First-principles data

crystal & space group & system & method & remark & result \\
\hline
Cr2BiTe6 & #162 & AFM, alternating (11-20) planes & LDA & doubtful: it includes the strain energy of another functional's geometry & ΔE vs. ferromagnetic start 60.24 meV per Cr atom \\
Cs2PdF3Cl & #38 & - & r²SCAN & doubtful & directionally averaged hole effective mass (harmonic mean) 3.120 m_0 \\